Simulation summary

Within r2SCAN, Ca2GeB2O7 [#113] (remark: without LO-TO splitting) is found to have a highest optical phonon frequency at Γ of 1201 1/cm.
Within r2SCAN, ZnPrSbO [#129] (remark: without LO-TO splitting) is found to have a highest optical phonon frequency at Γ of 436 1/cm.
strontium aluminum oxide (SrAl2O4) [#178] was studied in r2SCAN (remark: has imaginary modes; without LO-TO splitting), where its highest optical phonon frequency at Γ equals 936 1/cm.
ordered Sr0.5Ca1.5Si [#26] was studied in r2SCAN (remark: without LO-TO splitting), where its highest optical phonon frequency at Γ equals 263 1/cm.